DFT results

bare Ru(0001), surface Ru atom (bonded to 9 Ru, and to N of the adsorbate; 0.1 Å above the adsorbate-free surface's top heavy atom; one of 2 alike) beside intact adsorbed Hf(NMe2)4, coverage 0.99 per nm²; r2SCAN ΔSCF on r2SCAN+rVV10 geometries (remark: its lab check passed, but had no case like this); Ru 3d5/2 core-electron binding energy (CEBE) from EF on a scale anchored to one measured line 279.78 eV; ΔBE(Ru 3d5/2) vs. the substrate peak -0.21 eV; initial-state contribution to the substrate-referenced ruthenium 3d5/2 binding-energy shift -0.22 eV; final-state (screening) contribution to the Ru 3d5/2 binding energy shift from the substrate line 0.01 eV